| Formula | Space group | System | Functional | Remark | IP [eV] |
|---|---|---|---|---|---|
| TlTmTe2 | R-3m | (10-14) facet, Te termination above TlTm, from the bulk band edges | HSE06 | 4f levels left out | 4.02 |